DFT results

Crystal, Case, Functional, Remark, Co 2p3/2 BE shift from the substrate signal [eV]
Co(0001) (clean surface), "surface Co atom (bonded to 9 Co, and to Mo of the adsorbate; 0.1 Å below the adsorbate-free surface's top heavy atom) beside the adsorbed product of the step MoO2Cl2 → MoOCl2* + O*, surface coverage 1.19 nm⁻²", RPBE ΔSCF on r2SCAN+rVV10 geometries, "its lab check passed, but had no case like this; the product may have lower forms; about the mean of a spin-split line", 0.33